Calculated properties

r2SCAN+rVV10 predicts that the 4H-SiC(000$\bar{1}$) slab whose top C atoms each carry one H, after adsorbing 8.1 H per nm² (simulation cell with a 0.98 nm² cross-section parallel to the surface) (remark: a rebuilt layer, which a real surface needn't reach; on the hexagonally stacked one of this polytype's two terraces; this method missed its lab check on level shifts) has a VBM of the upper half of the slab vs. vacuum of -4.71 eV and an E$_{CBM}$ − E$_{vac}$ for the slab's top half of -1.78 eV.
rev-vdW-DF2//r2SCAN+rVV10 predicts that the reaction S-H* + SiH3(NiPr2) → S-SiH3* + HNiPr2 (first ligand exchange) on zinc-blende ZnS(110) with 1 ML of H$_2$S (one per surface Zn), one third dissociated to SH + H (cell cross-section 1.22 nm² parallel to the surface) (remark: r2SCAN+rVV10 missed its lab check on barriers; a barrierless path may exist; a lower path may exist; the reference surface relaxed to a lower form) has a barrier height referenced to the adsorbed state of 0.40 eV, an apparent activation energy (TS relative to the separated reactants) of -0.03 eV and a reverse barrier from the adsorbed products of 0.54 eV.
ωB97M-V//ωB97X-D3(BJ) predicts that the gas-phase reaction Ta(CH$_3$O)Cl$_4$ + CH$_3$OH → Ta(CH$_3$O)$_2$Cl$_3$ + HCl has an Eckart tunneling coefficient of the highest-lying transition state at 100 °C of 1, an Eckart tunneling coefficient of the highest-lying transition state at 200 °C of 1, an Eckart tunneling coefficient of the highest-lying transition state at 300 °C of 1 and an Eckart tunneling coefficient of the highest-lying transition state at 400 °C of 1.
r2SCAN predicts that an O vacancy holding one H in amorphous In-Ga-Mg oxide (In:Ga:Mg = 1:1:1) (charge -1, with H bonded to In at 1.85 Å, Mg at 2.00 Å, and 2.44 Å from the nearest O) (remark: a learned potential made the glass; this method's wavenumbers just missed their lab check) has a highest-frequency H vibrational mode (harmonic) of 1392 cm^-1 and a Bader net charge on hydrogen of -0.54 e.
HSE06 gives Y on La's site next to a vacancy of O in hexagonal La2O3 (space group P-3m1) (charge +1, spin 1/2, on the O site with 6 La at a mean 2.73 Å, about Cs symmetry, nucleus: La with 7 O at 2.35 to 2.75 Å, 3.82 Å from the atom with the most spin) (remark: the isotropic part lacks core polarization) a ¹³⁹La isotropic hyperfine coupling constant of 10.6 MHz and a b(¹³⁹La) (A∥ = a$_{iso}$ + 2b) of 0.16 MHz.
r2SCAN gives the Mo$_2$C(100) surface (space group Pbcn) (ζ-Fe2N-type structure, axes a < c < b, 18.9 Å slab, relaxed in the 1×1 cell, a cut that shares one atomic plane's atoms between the two sides, with C outermost on both sides, for the Mo atom 0.95 Å below the outermost atom) an outward displacement from the ideal bulk position of -0.08 angstrom, a magnitude of the lateral shift from the unrelaxed bulk position of 0.09 angstrom, a Bader effective charge Q of 0.89 e and a minimum Mo-C distance of 2.01 angstrom.
r2SCAN on HSE06 geometries gives a complex of carbon replacing oxygen and calcium replacing aluminum in corundum (Al$_2$O$_3$) (charge 0, spin 1/2, about C1 symmetry, nucleus: Ca with 5 O at 2.10 to 2.48 Å and 1 C at 2.31 Å, part of the defect, 2.31 Å from the atom with the most spin) (remark: this charge is never the stable one; the isotropic part lacks core polarization) an isotropic hyperfine coupling constant a$_{iso}$ of ⁴³Ca of 4.16 MHz and an anisotropic ⁴³Ca hyperfine constant b (A∥ = a + 2b) of -0.94 MHz.
PBEsol gives wurtzite ZnO:Li (4.17% of cation sites) with compensating O vacancies (2.08% of O sites) (stress-free, single Zn$_{46}$Li$_2$O$_{47}$ special quasirandom structure, collective polarization reversal through the hexagonal-BN-like intermediate) (remark: the same calculation in r2SCAN+rVV10 missed its lab check; real films switch at far lower fields) an intrinsic coercive field from the maximum slope of the switching path, forward of 18.7 MV/cm and an intrinsic coercive field for backward switching, from the steepest slope of the energy path of 17.9 MV/cm.
r2SCAN predicts that Mg at the (11$\bar{2}$4)[1$\bar{1}$00] symmetric tilt grain boundary of hcp Ru (most stable site, solute coverage of 1 atom per 0.65 nm²) has a shortest Mg-Ru distance from the solute of 2.79 angstrom, a Bader charge of the Mg solute of 1.59 e and a Voronoi atomic volume of segregated Mg of 16.3 Å^3.
r2SCAN gives Mg-substituted GaSb (F-43m, 3.12% Mg occupancy on the Ga site, 5.5×10²⁰ cm⁻³) (periodic impurity array (q = 0), undoped r2SCAN+rVV10 latt. params., w/o SOC) (remark: the same calculation in HSE06 missed its lab check) an absorption-edge blueshift of the pristine host in the rigid-band approximation (RBA) at equivalent hole doping of 0.487 eV, an optical effective mass of the undoped host at the same hole concentration in the rigid-band approximation of 0.320 m₀ and an unscreened plasma energy E$_p$ for an equal density of holes in the frozen band structure of the undoped crystal of 1.54 eV.
r2SCAN+rVV10 predicts that the reaction OH(surface) + HF(g) → F(surface) + H2O(g) on hydroxylated MgO(111) (13.1 bridging OH/nm²) after OH → F exchange at 6.6 sites per nm² (simulation cell with a 0.92 nm² cross-section parallel to the surface) (remark: not checked against measurements) has a mean reaction energy between zero coverage and this coverage of -0.84 eV and an incremental reaction energy, averaged from 3.3 per nm² up to this coverage of -0.77 eV.
HISS predicts that the N_O defect near the interface of SiO$_2$ with the polar faces of GaN (amorphous SiO$_2$ on GaN(000$\bar{1}$) (N face), interface no. 2, 1.2 Å from the interface into the SiO$_2$, site with 2 Si nearest neighbours) (remark: one site in one model; shallow levels aren't counted; includes a wider rearrangement of the stack) has a stable charge state q at E$_F$ = E$_V$ (GaN) of 2 e and a q(E$_F$ = E$_{CBM}$), GaN of -1 e.
PBE0-D3(BJ)/SMD//B3LYP-D4 gives the Si-H bond of SiH$_3$-H broken by aqueous OH⁻ in the presence of N(CH$_3$)$_4$⁺ (1 M pre-complexed etchant, +3 explicit H2O, associative route) (remark: this method missed its lab check; in ωB97M-V/SMD it lies below a neighboring minimum, so is no barrier from that side) a G$_{rel}$ of the 3rd TS (H transfer, T = 25 °C, zero at separated reactants) of 26.5 kJ/mol.
DD-PBE0 gives interstitial O in amorphous In2O3 (at a site where it rests at charge 0 as a peroxide ion, with O bonded to In at 2.20 Å, In at 2.49 Å, In at 2.58 Å, In at 2.65 Å, and O bonded to In at 2.21 Å, In at 2.27 Å, In at 2.31 Å, Fermi level at the conduction band minimum, against ½O2) (remark: a learned potential made the glass; not checked against measurements, and a related check on crystals missed; a single hole may be bound too weakly; one site in one model; a lower form of another sort isn't counted) a formation energy of the defect in the -1 charge state of 0.72 eV.
PBEsol predicts that the band of the rock of SiH2 bonded to two Ge (2 modes per cell) at the reacting site before the step H* + H* → H2(g) (with both atoms from the first of two neighbouring top atoms that aren't dimerised (SiH-H and SiH-H); each site atom also has an outer H) on H-covered Ge(001)-2×1, with its top layer of Si (cell covering 2.6 square nanometres) (remark: not checked against measurements) has an absolute IR intensity A per cell (E-field perpendicular to the surface) of 0.0 km/mol.
HSE06 on r2SCAN geometries gives an In atom (bonded to 5 O; 3.68 Å from the defect) at an O vacancy with one H 3.5 Å away (charge -1; as H on metal; the missing O was bonded to 3 In and 1 Ga; the metals nearest to the vacant site are In at 1.6 Å, In at 1.8 Å, In at 2.2 Å, Zn at 3.5 Å and Ga at 3.6 Å) in non-crystalline InGaZnO$_4$ (remark: such values missed their lab check, which had only other elements; a learned potential made the glass; metals trap two of the electrons, and in HSE06 such forms are almost never as stable as charge +1) a QCC C_Q for In-115 of -131 MHz.
r2SCAN+rVV10//rev-vdW-DF2 predicts that the sublimation 1/2 Dy2(C7H11O4)6(s) → DyC21H33O12(g) (C7H11O4 has SMILES CCOC(=O)C=C([O-])OCC) (P$\bar{1}$ molecular crystal with 2 formula units in the primitive unit cell) (remark: the same calculation in rev-vdW-DF2 missed its lab check on differences between like compounds; a free molecule wasn't fully relaxed) has a ΔE$_{sub}$ (static, no vibrations) of 222.2 kJ/mol and an approximate solid-to-gas enthalpy change at 298 K (static energy change − 2RT) of 217.3 kJ/mol.
PW6B95-D3(BJ)//ωB97X-D3(BJ) predicts that vapor-phase SiHCl insertion into a bond of WOF$_4$ producing WO(SiHClF)F$_3$ (remark: the same calculation in ωB97M-V missed its lab check on transition metals' reaction enthalpies) has a 298 K reaction enthalpy of -194.4 kJ/mol.
a mean-field microkinetic model on r2SCAN+rVV10//rev-vdW-DF2 (worse than guessing on published processes) predicts that thermal ALD of CuAl on Al/Cu-terminated η2-CuAl(001) (axes b < c < a) from Cu(dmap)2, then AlH3(N(CH3)3) (doses: 10 Pa for 2 s then 100 Pa for 10 s, with 5 s purges, dmap: 1-dimethylamino-2-propoxide) (remark: this model missed its lab check; growth from the precursor alone may be false; the precursor already loosens a ligand as it lands; the model has no sink for the precursor's carbon, so any that stays limits growth; saturation is unsure, as dense layers rebuild the surface; growth, off the film's composition; the co-reactant alone keeps depositing its own metal) has a net Al GPC at 100 °C of 0.021 atoms/nm² and a net Cu GPC at 100 °C of 0.56 atoms/nm².
PBEsol on rescaled r2SCAN geometries gives the Br–vacancy complex in Pd (space group Fm$\bar{3}$m) (equilibrated vacancies, P_HBr = P_H$_2$ = 1 bar, provided no compound phase forms) (remark: not checked against measurements; run without spin, though r2SCAN would give the crystal moments) a log10 of the bromine solubility (atoms per host atom) at 100 °C of -25.3, a log10 of the bromine solubility (atoms per host atom) at 400 °C of -15.7 and a log10 of the bromine solubility (atoms per host atom) at 800 °C of -11.1.
PBEsol predicts that Zn/Sn co-doped rocksalt GaN with 12.5% Zn and 12.5% Sn on the cation sites (0 GPa, Ga$_{36}$Zn$_6$Sn$_6$N$_{48}$ quasirandom supercell, single configuration) (remark: the same calculation in r2SCAN+rVV10 missed its lab check) has an E − E$_{wz}$ of 709.4 meV per formula unit.
DD-PBE0 on HSE06 geometries predicts that selenium replacing nitrogen in wurtzite AlN (charge 0, spin 1/2, about Cs symmetry, nucleus: Al with 4 N at 1.88 to 1.92 Å, 3.27 Å from the atom with the most spin) (remark: the isotropic part lacks core polarization) has a ²⁷Al Fermi contact coupling A$_{iso}$ of 45.6 MHz and a ²⁷Al dipolar hyperfine coupling b (A$_∥$ = a$_{iso}$ + 2b) of 1.40 MHz.
HSE06-D3(BJ)//r2SCAN+rVV10 predicts that the etch step *ZnF + HCl(g) → *ZnF-Cl + H (on 1 F), where Cl is shared with Zn (HCl splitting its H-Cl bond) on wurtzite ZnO(0001), fluorinated, bridging F at 5.6 nm⁻² (initial Zn coordination: O at 1.93, O at 1.93, O at 1.94, F at 2.07 Å, lateral cell area 1.08 nm²) (remark: not checked against measurements; other bonds change too; the polar slab has an unscreened field) has a ΔE of the same dissociation, separated reactants to lowest-energy product found, bonding not necessarily as in the equation of -1.48 eV.
HSE06 on r2SCAN geometries gives an In atom (bonded to 6 O; 2.91 Å from the defect) (the lower in coupling of 2 such) at interstitial H (charge +1; as a hydroxyl; nearest metals Ga at 2.4 Å, In at 2.6 Å, Ga at 2.6 Å, In at 2.9 Å and In at 2.9 Å) in amorphous In-Ga-Zn oxide (In:Ga:Zn = 3:1:1) (remark: such values missed their lab check, which had only other elements; a learned potential made the glass) a QCC C_Q for In-115 of -298 MHz.